RPBE predicts that NiSc (Pm3̄m) (remark: not checked against measurements) has a ρ₀λ product (constant mean free path approximation) of 7.46 ×10⁻¹⁶ Ω m². PBEsol predicts that Sn4P3 (R-3m) (r2SCAN structure) has a ρλ along the a axis at constant λ of 16.2 ×10⁻¹⁶ Ω m², a (ρ₀λ)_c, constant mean free path of 29.6 ×10⁻¹⁶ Ω m² and a constant-mean-free-path ρλ (harmonic mean over the three principal axes) of 19.1 ×10⁻¹⁶ Ω m². HSE06 predicts that In₅Hf₂ (P4/mbm) (r2SCAN structure) has a ρλ along the a axis at constant λ of 45.9 ×10⁻¹⁶ Ω m², a (ρ₀λ)_c, constant mean free path of 10.7 ×10⁻¹⁶ Ω m² and a constant-mean-free-path ρλ (harmonic mean over the three principal axes) of 21.9 ×10⁻¹⁶ Ω m². HSE06 gives Al₇Au₃Lu (R3̄c) (r2SCAN structure) a ρλ along the a axis at constant λ of 22.6 ×10⁻¹⁶ Ω m², a (ρ₀λ)_c, constant mean free path of 51.0 ×10⁻¹⁶ Ω m² and a constant-mean-free-path ρλ (harmonic mean over the three principal axes) of 27.8 ×10⁻¹⁶ Ω m². PBEsol predicts that theta-Al₂Cu (r2SCAN structure) has a ρλ along the a axis at constant λ of 8.14 ×10⁻¹⁶ Ω m², a (ρ₀λ)_c, constant mean free path of 6.63 ×10⁻¹⁶ Ω m² and a constant-mean-free-path ρλ (harmonic mean over the three principal axes) of 7.57 ×10⁻¹⁶ Ω m². PBEsol gives Nb5Ge3B (P63/mcm) (r2SCAN structure) a ρλ along the a axis at constant λ of 17.8 ×10⁻¹⁶ Ω m², a (ρ₀λ)_c, constant mean free path of 13.1 ×10⁻¹⁶ Ω m² and a constant-mean-free-path ρλ (harmonic mean over the three principal axes) of 15.9 ×10⁻¹⁶ Ω m². LAK predicts that orthorhombic PdGe (r2SCAN structure, axes b < a < c) has a ρλ along the a axis at constant λ of 12.7 ×10⁻¹⁶ Ω m², a b-axis ρ₀λ figure of merit in the constant-mean-free-path approximation of 14.7 ×10⁻¹⁶ Ω m², a (ρ₀λ)_c, constant mean free path of 18.9 ×10⁻¹⁶ Ω m² and a constant-mean-free-path ρλ (harmonic mean over the three principal axes) of 15.0 ×10⁻¹⁶ Ω m². LAK predicts that Ir₄MgBa₂Ge₄ (Cmcm) (r2SCAN structure, axes b < a < c) has a ρλ along the a axis at constant λ of 25.2 ×10⁻¹⁶ Ω m², a b-axis ρ₀λ figure of merit in the constant-mean-free-path approximation of 175 ×10⁻¹⁶ Ω m², a (ρ₀λ)_c, constant mean free path of 23.3 ×10⁻¹⁶ Ω m² and a constant-mean-free-path ρλ (harmonic mean over the three principal axes) of 34.0 ×10⁻¹⁶ Ω m².